First-principles data

Formula  Case  Theory  Remark  Result
gaseous bis(bis(trimethylsilyl)amido)tin (Sn(hmds)2)  C atom (bonded to 3 H and Si; one of 12 alike), isolated molecule  r2SCAN ΔSCF on r2SCAN+rVV10 geometries  -  EB(C 1s) (E_vac = 0, calibrated to one experimental line) 289.36 eV; C 1s BE shift from C with 4 bonded H neighbors in CH4 vapor -1.48 eV; initial-state term of ΔEB(C 1s) relative to C attached to 4 H in CH4 gas -0.29 eV; screening contribution to the C 1s binding energy shift with respect to C bound to 4 H atoms in gaseous CH4 -1.19 eV
hydroxylated α-Al2O3(0001), with 15.3 bridging OH per nm²  C atom (in C5H5Ru; bonded to H, 2 C and Ru; one of 5 alike) of the adsorbed product of the step O-H* + RuCp2 → O-Ru(C5H5)* + CpH, coverage 0.73 per nm²  PBEsol ΔSCF on r2SCAN+rVV10 geometries  its lab check passed, but had no case like this; the product may have lower forms  C 1s core-electron binding energy (CEBE) from the adsorbate-free substrate's vacuum level on a scale anchored to one measured line 288.69 eV
clean (010) face of orthorhombic NiSi (Pnma, shortest axis b)  C atom (in CH3Zn; bonded to 3 H and Zn, and to Ni of the surface) of reacted ZnMe2 (split into CH3Zn (on Ni and Si) and CH3 (on Si)), coverage 0.89 per nm²  RPBE ΔSCF on r2SCAN+rVV10 geometries  its lab check passed, but had no case like this; the thin slab distorts; the surface is metastable, as it has a lower form; other products may be lower  C 1s binding energy (referenced to the Fermi level, calibrated to one measured line) 283.36 eV
clean (100) surface of MgO  C atom (bonded to 3 H and In; one of 3 alike) of intact adsorbed InMe3, coverage 0.71 per nm²  PBEsol ΔSCF on r2SCAN+rVV10 geometries  its lab check passed, but had no case like this  C 1s core-electron binding energy (CEBE) from the adsorbate-free substrate's vacuum level on a scale anchored to one measured line 288.09 eV
pristine surface of amorphous InGaZnO4  C atom (in C4H10Ga; bonded to 3 H and C; one of 2 alike) of reacted GaEt3 (split into C4H10Ga (on O) and C2H5 (on Ga)), coverage 0.86 per nm²  r2SCAN ΔSCF on r2SCAN+rVV10 geometries  its lab check passed, but had no case like this; one small patch, and a learned potential made the glass; other products may be lower  C 1s core-electron binding energy (CEBE) from the adsorbate-free substrate's vacuum level on a scale anchored to one measured line 289.87 eV
dehydrated amorphous SiO2 with strained, exposed Si sites and 1.4 free OH/nm²  C atom (in C4H8O; bonded to 2 H and 2 C; one of 2 alike) of reacted butanal (inserted into a surface Si-O bond), coverage 0.69 per nm²  HSE06 ΔSCF on r2SCAN+rVV10 geometries  its lab check passed, but had no case like this; one small patch, and a learned potential made the glass; the surface is metastable, as it has a lower form; other products may be lower  C 1s core-electron binding energy (CEBE) from the adsorbate-free substrate's vacuum level on a scale anchored to one measured line 290.33 eV
bare Ru(0001) surface  C atom (bonded to H, 2 C and Ru; one of 3 alike) of intact adsorbed (2,4-dimethylpentadienyl)(ethylcyclopentadienyl)ruthenium, coverage 0.99 per nm²  r2SCAN ΔSCF on r2SCAN+rVV10 geometries  its lab check passed, but had no case like this; partly dissociated, with a bond stretched by over 18%  C 1s binding energy (referenced to the Fermi level, calibrated to one measured line) 284.61 eV
bare TiN(100)  C atom (bonded to 3 H and C) of intact adsorbed Pt(MeCp)Me3, coverage 0.86 per nm²  RPBE ΔSCF on r2SCAN+rVV10 geometries  its lab check passed, but had no case like this; partly dissociated, with a bond stretched by over 18%  C 1s binding energy (referenced to the Fermi level, calibrated to one measured line) 285.70 eV
bare Al(111) surface  C atom (bonded to 3 H and C; one of 2 alike) of intact adsorbed ZnEt2, coverage 0.91 per nm²  PBEsol ΔSCF on r2SCAN+rVV10 geometries  its lab check passed, but had no case like this; at best metastable, as a reacted form is lower  C 1s binding energy (referenced to the Fermi level, calibrated to one measured line) 284.53 eV
hydroxylated m-ZrO2(-111) slab with 4.5 bridge-bonded OH per nm² of surface  C atom (in C2H5S; bonded to 2 H, C and S) of reacted EtSH (split into C2H5S (on Zr) and H (on O)), coverage 0.75 per nm²  r2SCAN ΔSCF on r2SCAN+rVV10 geometries  its lab check passed, but had no case like this; other products may be lower  C 1s core-electron binding energy (CEBE) from the adsorbate-free substrate's vacuum level on a scale anchored to one measured line 289.63 eV
pristine β-Si3N4(0001)  C atom (bonded to 2 C and N) of intact adsorbed aniline, coverage 0.67 per nm²  PBEsol ΔSCF on r2SCAN+rVV10 geometries  its lab check passed, but had no case like this; the surface is metastable, as it has a lower form  C 1s core-electron binding energy (CEBE) from the adsorbate-free substrate's vacuum level on a scale anchored to one measured line 291.24 eV
clean m-HfO2(-111)  C atom (in C2H6N; bonded to 3 H and N; C-N 1.48 Å) of the adsorbed product of the step SiMe3(NMe2) → SiMe3* + NMe2*, coverage 0.76 per nm²  PBEsol ΔSCF on r2SCAN+rVV10 geometries  its lab check passed, but had no case like this; the product may have lower forms  C 1s core-electron binding energy (CEBE) from the adsorbate-free substrate's vacuum level on a scale anchored to one measured line 290.71 eV
bare Cu(111) surface  C atom (bonded to 3 H and C; one of 3 alike) of intact adsorbed tBuCOOH, coverage 1.14 per nm²  PBEsol ΔSCF on r2SCAN+rVV10 geometries  its lab check passed, but had no case like this; the hole is probably overscreened in this small cell  C 1s binding energy (referenced to the Fermi level, calibrated to one measured line) 284.99 eV
bare Co(0001)  C atom (in C8H10O2Ru; bonded to O and Ru, and to 3 Co of the surface; one of 2 alike) of the adsorbed product of the step Ru(dmbd)(CO)3 → Ru(dmbd)(CO)2* + CO* (dmbd = 2,3-dimethylbutadiene), coverage 1.19 per nm²  PBEsol ΔSCF on r2SCAN+rVV10 geometries  its lab check passed, but had no case like this; the product may have lower forms  C 1s binding energy (referenced to the Fermi level, calibrated to one measured line) 285.49 eV
(0001) face of wurtzite-structure ZnO after hydroxylation, carrying 5.6 OH bridges per nm²  C atom (in C2H6Ga; bonded to 3 H and Ga; one of 2 alike) of reacted GaMe3 (split into C2H6Ga (on O) and CH3 (on Zn)), coverage 0.92 per nm²  r2SCAN ΔSCF on r2SCAN+rVV10 geometries  its lab check passed, but had no case like this; the slab has an unscreened polarization field; the slab's own field lowers the top's lines by roughly 0.2 eV against the substrate's; other products may be lower  C 1s core-electron binding energy (CEBE) from the adsorbate-free substrate's vacuum level on a scale anchored to one measured line 287.27 eV
clean (10-10) surface of GaN  C atom (in C4H12NSi; bonded to 3 H and N; one of 2 alike) of reacted SiMe3(NMe2) (split into C4H12NSi (on Ga and N) and CH3 (on Ga)), coverage 1.01 per nm²  r2SCAN ΔSCF on r2SCAN+rVV10 geometries  its lab check passed, but had no case like this; other products may be lower  C 1s core-electron binding energy (CEBE) from the adsorbate-free substrate's vacuum level on a scale anchored to one measured line 291.27 eV
0.5 ML O(3-fold hollow)/Mo(110)-(2×1)  C atom (bonded to 3 H and N; one of 4 alike) of intact adsorbed SiMe2(NMe2)2, coverage 0.89 per nm²  RPBE ΔSCF on r2SCAN+rVV10 geometries  its lab check passed, but had no case like this  C 1s binding energy (referenced to the Fermi level, calibrated to one measured line) 285.32 eV
clean Si-Co-Si trilayer-terminated CoSi2(111)  C atom (bonded to 2 C and N) of intact adsorbed aniline, coverage 0.91 per nm²  PBEsol ΔSCF on r2SCAN+rVV10 geometries  its lab check passed, but had no case like this  C 1s binding energy (referenced to the Fermi level, calibrated to one measured line) 285.80 eV
H-terminated Si0.5Ge0.5(100)-(2×1) (one H per dimer atom)  C atom (in C5H9O2; bonded to 3 H and C; one of 2 alike) of reacted acetylacetone (enol) (turned into C5H9O2 (with H from the slab, on Si)), coverage 0.82 per nm²  r2SCAN ΔSCF on r2SCAN+rVV10 geometries  one random arrangement of the alloy; other products may be lower  C 1s core-electron binding energy (CEBE) from the adsorbate-free substrate's vacuum level on a scale anchored to one measured line 289.23 eV
AlN(10-10), with one NH2 on each top Al and one H on each top N  C atom (in C2H7AlN; bonded to 3 H and C) of the adsorbed product of the step N-AlEt2* + NH3 → N-AlEt(NH2)* + C2H6 (earlier: AlEt3 monomer binds at N-H and loses Et as C2H6), coverage 1.08 per nm²  r2SCAN ΔSCF on r2SCAN+rVV10 geometries  its lab check passed, but had no case like this; the product may have lower forms  C 1s core-electron binding energy (CEBE) from the adsorbate-free substrate's vacuum level on a scale anchored to one measured line 289.17 eV
Ir(111) with a quarter monolayer of O adsorbed at fcc hollows in a (2×2) pattern  C atom (bonded to H and 2 O) of intact adsorbed HCOOH, coverage 0.98 per nm²  RPBE ΔSCF on r2SCAN+rVV10 geometries  -  C 1s binding energy (referenced to the Fermi level, calibrated to one measured line) 287.35 eV
clean (110) surface of RuAl  C atom (bonded to 2 C and 2 Co) of intact adsorbed dicobalt hexacarbonyl tert-butylacetylene, coverage 1.00 per nm²  r2SCAN ΔSCF on r2SCAN+rVV10 geometries  its lab check passed, but had no case like this; at best metastable, as a reacted form is lower  C 1s binding energy (referenced to the Fermi level, calibrated to one measured line) 283.68 eV
Si(100)-(2×1), with one Cl on each dimer atom  C atom (in CH3; bonded to 3 H, and to Si of the surface) of reacted AlMe2Cl (split into CH3AlCl2 (with Cl from the slab, with no bond to the surface) and CH3 (on Si)), coverage 0.85 per nm²  PBEsol ΔSCF on r2SCAN+rVV10 geometries  its lab check passed, but had no case like this; other products may be lower  C 1s core-electron binding energy (CEBE) from the adsorbate-free substrate's vacuum level on a scale anchored to one measured line 289.40 eV
Ti3AlC(001)/monoclinic HfO2(001)/Ti3AlC(001)  C atom (bonded to 6 Ti at 2.02 to 2.21 Å; 3.0 Å from the defect's centre; 1.9 Å into the electrode from the electrode's outer plane) at interstitial O (4.1 Å into the electrode from the electrode's outer plane) in a stack  LAK ΔSCF on r2SCAN geometries  atoms' shifts narrowly missed their lab check; one small model of the interface; the stack's own moments are left out  C 1s binding energy relative to the Fermi level, calibrated to one measured line 282.11 eV; C 1s core-level shift (CLS) referenced to the mean binding energy within the electrode in the absence of the defect 0.11 eV